Calculated properties

At the DFT (r2SCAN) level, AsB [F-43m, no. 216] (equitriaxial tensile stress state) shows a change in volume at 0.8% average linear strain of 2.4 %, a change in volume at 2% average linear strain of 6.1 %, a change in volume at 4% average linear strain of 12.5 %, a change in volume at 6% average linear strain of 19.1 %, a change in volume at 8% average linear strain of 26.0 % and a change in volume at 10% average linear strain of 33.1 %.
At the DFT (PBEsol) level, Co [P6_3/mmc, no. 194] (under (0001)[1-100] shear, all other stress components relaxed) shows a volume strain ε_V under 1.4% applied shear strain of 0.0 %, a volume strain ε_V under 3.5% applied shear strain of 0.1 %, a volume strain ε_V under 7% applied shear strain of 0.3 %, a volume strain ε_V under 8.8% applied shear strain of 0.4 %, a volume strain ε_V under 9.4% applied shear strain of 0.5 % and a volume strain ε_V under 10.5% applied shear strain of 0.6 %.
According to DFT (r2SCAN), intermetallic Ag3Sn [Pmmn, no. 59] (D0a, b < c < a, uniaxial tension along [001], other stresses relaxed) (remark: past the first instability in r2SCAN) has a volume change at 17.5% tensile strain of 6.1 %, a volume change at 20% tensile strain of 6.9 %, a volume change at 22.5% tensile strain of 7.7 %, a volume change at 25% tensile strain of 8.4 % and a volume change at 27.5% tensile strain of 9.0 %.
According to DFT (r2SCAN), SiC [F-43m] (in compression along [110], other stresses relaxed) has a (V − V_0)/V_0 at 12% strain in compression of -9.4 %.
According to DFT (r2SCAN), intermetallic TaAl3 [I4/mmm, no. 139] (TiAl3-type (D022) structure, pulled in tension along [100] under a constant hydrostatic pressure of 8 GPa, other stresses allowed to relax, with stress and strain zeroed at the pressurized state) (remark: past the first instability in r2SCAN) has a volume change at 17.5% tensile strain of 1.4 %.
At the DFT (r2SCAN) level, an ordered alloy formed by replacing 1 out of every 16 Mo atoms with Li in Mo [Im-3m, no. 229] (Mo15Li (Pm-3m), neutral cell, [100] uniaxial tension with lateral and shear stresses relaxed) shows a volume change at 13.9% tensile strain of 5.4 %, a volume change at 15% tensile strain of 5.5 %, a volume change at 16.2% tensile strain of 5.6 % and a volume change at 17.5% tensile strain of 5.4 %.
At the DFT (r2SCAN) level, aluminum nitride (AlN) [F-43m, no. 216] (tensile loading in the [100] direction, uniaxial stress state) (remark: past the first instability in r2SCAN) shows a volume change at 22.5% tensile strain of 12.1 %, a volume change at 25% tensile strain of 14.2 %, a volume change at 27.5% tensile strain of 16.2 %, a volume change at 30% tensile strain of 18.5 %, a volume change at 32.5% tensile strain of 21.0 % and a volume change at 35% tensile strain of 23.6 %.
According to DFT (r2SCAN), gallium phosphide (GaP) [F-43m, no. 216] (under (111)[11-2] shear, all other stress components relaxed) has a volume strain ε_V under 21% applied shear strain of -0.9 %, a volume strain ε_V under 24.5% applied shear strain of -1.3 %, a volume strain ε_V under 28% applied shear strain of -1.8 %, a volume strain ε_V under 31.5% applied shear strain of -2.4 %, a volume strain ε_V under 35% applied shear strain of -3.2 % and a volume strain ε_V under 38.5% applied shear strain of -3.9 %.
At the DFT (r2SCAN) level, GeTe [R3m, no. 160] (polar rhombohedral structure, in compression along [2-1-10], other stresses relaxed) (remark: past the first instability in r2SCAN) shows a (V − V_0)/V_0 at 14% strain in compression of 0.4 %, a (V − V_0)/V_0 at 16% strain in compression of -0.5 %, a (V − V_0)/V_0 at 18% strain in compression of -1.7 %, a (V − V_0)/V_0 at 19% strain in compression of -2.4 %, a (V − V_0)/V_0 at 19.5% strain in compression of -3.1 % and a (V − V_0)/V_0 at 20% strain in compression of -4.2 %.
At the DFT (r2SCAN) level, an ordered alloy formed by replacing 1 out of every 8 Ti atoms with Co in titanium nitride (TiN) [Fm-3m, no. 225] (neutral Ti7CoN8 cell of symmetry Fm-3m, in tension along [100], other stresses relaxed) shows a volume change at 15% tensile strain of 9.9 %, a volume change at 17.5% tensile strain of 11.6 % and a volume change at 20% tensile strain of 13.2 %.